Simulation summary

Ta3Pd2Se (P4/nmm) / r2SCAN meta-GGA / mean atomic volume 17.6 Å³/atom
Mg14CdZnO16 (P4/mmm) / r2SCAN meta-GGA / ΔH_f -2.75 eV/atom
MgNiTiO(PO4)2 (Pnma), (010) surface / r²SCAN+U / surface energy per unit area 1.12 J/m2
GeAs2Se4 (R-3m) / r²SCAN+rVV10 / net magnetic moment μ 0.00 Bohr magnetons per atom
Ir2Pt4InSn (P4/mmm), gap: HSE06 / Meep, on PBEsol / best focus (BF) difference between two pitches on the photomask 5.8 nm / photomask dense-line image contrast 97.7 %
NaW3O8 (Pmma) / r2SCAN meta-GGA / mean atomic volume 11.9 Å³/atom
Tl3In3Se2S4 (C2/m) / r²SCAN, harmonic / r2SCAN wavenumber of the lowest Γ-point optical phonon (negative when imaginary) 23 cm-1 / max. phonon frequency at q = 0 (r2SCAN, without NAC) 268 cm-1 / minimum r2SCAN phonon frequency at cell-doubling zone-boundary points (negative if imaginary) 21 cm-1 / largest imaginary phonon frequency (r2SCAN, given as negative, 0 if none) 0 cm-1 / highest r2SCAN phonon frequency 269 cm-1 / mean vibrational frequency from the r²SCAN functional 126 cm-1
Ca3BC17 (Amm2), spin-orbit: if heavy / r2SCAN meta-GGA / Allen-Dynes logarithmic average frequency ω_ln (r2SCAN, any SOC correction included) 24.7 meV / London magnetic penetration depth of the defect-free crystal (r2SCAN plus any SOC correction) 69 nm / clean-limit coherence length (r2SCAN, with any SOC correction) 28 nm / r2SCAN pairing gap variation over the Fermi surface, with spin-orbit correction if any 46 % / λ × mean-squared phonon energy from r2SCAN (SOC correction included, if any) 3962 meV²
NaSrHgBi (F-43m), temperature: 300, bands: hse06, carriers: holes, doping: 19 / perturbation theory (r²SCAN) / ε_∞ (AMSET input) 21.5
Mn4Al3Si5 (P4mm) / r2SCAN meta-GGA / G 144 GPa / elastic modulus 344 GPa
NiGeTe (Pbca) / r2SCAN meta-GGA / ΔH_f -0.18 eV/atom
Al4Si3O12 (Pmma) / HSE06 hybrid DFT / computed bandgap energy 6.13 eV